Simulation summary

1. TlInSSe (space group P4/mmm), at 1 GPa: DFT (PBEsol) atomic volume 24.1 Å3/atom
2. BaCrSiO5 (space group C2/c, No. 15): PBE+U atomic volume 13.0 Å3/atom